Neutral Au_i in Au7Pt (Fm-3m, No. 225) (32-atom supercell, Pt-rich conditions) was studied in r2SCAN meta-GGA, where its formation energy equals 3.9 eV.
Within PET-OMat-S (machine-learned potential), a neutral P vacancy (site 1 of 4) in In5Ga3P4As4 (R3m) (48-atom cell, from the pure elements) is found to have a formation energy of 2.1 eV.
Neutral Sr_i in Al2SrAs2 (P6_3/mmc, No. 194) (40-atom supercell, referenced to the pure elements) was studied in r2SCAN-L (remark: doubtful: it includes the strain energy of another functional's geometry), where its formation energy equals 0.8 eV.
Neutral Ti_Ta (site 1 of 2) in NbTa2TiC3 (R3m, No. 160) (28-atom supercell, referenced to the pure elements) was studied in DFT (PBEsol), where its formation energy equals -0.5 eV.
Within PET-OMat-S (machine-learned potential), neutral V_S (site 2 of 4) in ordered In0.125Ga0.875Se0.5S0.5 (Pm, No. 6) (32-atom supercell, referenced to the pure elements) (remark: doubtful: it includes the strain energy of another functional's geometry) is found to have a formation energy of 2.6 eV.
Neutral H_i in GaPd2Mg (P4/mmm, No. 123) (32-atom supercell, referenced to the pure elements) was studied in BEEF-vdW (remark: doubtful: it includes the strain energy of another functional's geometry), where its formation energy equals 1.1 eV.
Neutral V_As in AlB2P2As (Cmc2_1, No. 36) (72-atom supercell, referenced to the pure elements) was studied in r2SCAN meta-GGA, where its formation energy equals 3.3 eV.
Within r2SCAN meta-GGA, neutral V_As (site 2 of 6) in ordered InP0.125As0.75Sb0.125 (Cm, No. 8) (32-atom supercell, referenced to the pure elements) is found to have a formation energy of 2.7 eV.
Within HSE06 hybrid DFT, a neutral Sn vacancy (next to 1 Ge and 3 Sn) in Sn3Ge3Si2 (R3m) (32-atom cell, from the pure elements) (remark: doubtful: it includes the strain energy of another functional's geometry) is found to have a formation energy of 0.7 eV.
Within DFT (PBEsol), a neutral Si vacancy (next to 2 Co, 4 Ni and 3 Pt) in CoPt4Ni3Si4 (Pm) (24-atom cell, from the pure elements) is found to have a formation energy of 3.1 eV.
A neutral N vacancy (site 2 of 6) in ScAl5N6 (P3m1) (48-atom cell, from the pure elements) was studied in DFT (PBEsol), where its formation energy equals 4.1 eV.
Neutral V_O (3-fold site) in SiBi3O7 (P6_3, No. 173) (44-atom supercell, referenced to the pure elements) was studied in r2SCAN+rVV10, where its formation energy equals -0.2 eV.